crystal & space group & case & experimental value & method & remark & result \\
\hline
CoPd2AuIn2 & P-4m2 & - & - & HSE & - & ΔH$_f$ -0.41 eV/atom \\
Zr$_3$TiSe$_6$Te$_2$ & P3m1 & at 4.5 gigapascals & - & r2SCAN+rVV10 & - & electronic density of states near the Fermi level (within about 0.4 eV) 0.263 states/eV per atom \\
WVCN & P3m1 & -1.6% uniaxial strain parallel to [1-100] & - & MACE-MPA-0 (machine-learned potential) & - & volume per atom 9.5 Å³ per atom \\
Hg$_3$ZnS$_2$Se$_2$ & Fmm2 & - & - & GGA-PBEsol & - & G$_H$ 17.70 GPa; E$_{VRH}$ 48.29 GPa; isotropic Poisson ratio (VRH) 0.364; polycrystalline longitudinal sound velocity 3.374 km s⁻¹; shear sound speed (polycrystalline) 1.562 km s⁻¹; Debye temperature derived from elastic moduli 178.1 K \\
CuAg2VS3Se & Cm & - & - & r2SCAN0 & - & theoretical band gap 2.60 eV \\
TiSeS4 & P2/m & on the lattice of ZrSeS4 & - & PBEsol+DMFT & - & theoretical band gap 0.44 eV \\
Nb3TeSe5 & Cm & - & - & r2SCAN+D3(BJ) & - & electronic density of states near the Fermi level (within about 0.2 eV) 0.390 states/eV per atom \\
VMg$_2$PN$_4$ & Fmm2 & - & - & GGA-PBEsol & - & total magnetic moment per atom 0.00 μB/atom \\
TaIrCo2 & Amm2 & - & - & MACE-MPA-0 (machine-learned potential) & - & lowest q = 0 optical phonon frequency ν$_{opt}$ (minus sign if imaginary) 79.34 cm⁻¹ \\
Y$_4$CaSrO$_8$ & F-43m & -1.6% (001) biaxial strain & - & HSE & - & theoretical smallest valence-to-conduction band gap at the same k-point 5.773 eV \\
MoNb$_2$TaC$_4$ & P1 & P1-ordered & - & r2SCAN+SOC & doubtful: it includes the strain energy of another functional's geometry & ΔH$_f$ -0.53 eV/atom \\
ZnPdSc$_2$ & Fm-3m & - & - & GGA-PBEsol & - & theoretical band gap 0.00 eV \\
AuZnRbTe$_2$ & Cmme & +2.4% (010) biaxial strain & - & CHGNet 0.3.0 (machine-learned potential) & - & energy relative to the unstrained structure 2.148 meV atom⁻¹; half-trace of the in-plane stress tensor (compression negative) 0.376 GPa \\
LaCrCl2F4 & I4/mmm & +2% biaxial strain in the (001) plane & - & GGA-PBEsol & - & lattice parameter a 6.046 Å; c-axis lattice parameter 10.16 Å; mass per unit volume 3.022 g/cm³; mean nearest-neighbor separation 2.080 Å; distance from chlorine to the closest atom in its first coordination shell 2.313 Å; longest Cl–neighbour distance in the first coordination sphere 2.313 Å \\
PtFeTa$_3$ & Cmme & - & - & r²SCAN & - & electronic density of states near the Fermi level (within about 0.4 eV) 0.823 states/eV per atom; spin polarization near E$_F$ -16.28 %; largest atomic spin magnetic moment 2.655 Bohr magnetons \\
HfZrS3Se & Cm & - & - & HLE17 & - & theoretical smallest valence-to-conduction band gap at the same k-point 1.134 eV \\
Ti3Ta3C4 & P3m1 & - & - & MACE-MPA-0 (machine-learned potential) & without LO-TO splitting & highest phonon wavenumber at q = 0 (without LO–TO splitting) 634 cm⁻¹ \\
MnFe3Co3 & Fmm2 & +2.4% uniaxial strain along [010] & - & r²SCAN & - & volume per atom 11.8 Å³ per atom \\
C$_{10}$H$_6$O$_2$ & P-1 & - & - & HSE06+D3 & - & theoretical smallest valence-to-conduction band gap at the same k-point 3.832 eV \\
Ca$_3$Al$_3$Ge$_2$NbO$_{14}$ & P321 & using the Ca$_3$Al$_3$Si$_2$NbO$_{14}$ cell parameters & - & r²SCAN & doubtful & electron effective mass m* 2.73 mₑ \\
PdCaF$_5$ & Immm & - & - & r²SCAN & - & lattice parameter a 4.141 Å; lattice constant b 6.382 Å; c-axis lattice parameter 8.262 Å; mass per unit volume 3.674 g/cm³; mean nearest-neighbor separation 2.006 Å \\
SiP$_2$O$_6$F$_2$ & P-3 & +1.5% biaxial strain in (0001), no Poisson relaxation & - & HSE06+D3 & - & mean nearest-neighbor separation 1.532 Å; distance from silicon to the closest atom in its first coordination shell 1.762 Å; longest Si–neighbour distance in the first coordination sphere 1.762 Å \\
TiCo2Sn & P4/mmm & -1% biaxial strain in the (001) plane & unstrained TiCo2Sn (full Heusler, Fm-3m): saturation moment per atom 0.49 μB & GGA-PBEsol & - & total magnetic moment per atom 0.35 μB/atom \\
Al$_5$Co$_6$Ti & Cmmm & - & - & EAM (force field) & without LO-TO splitting & highest phonon wavenumber at q = 0 (without LO–TO splitting) 328 cm⁻¹ \\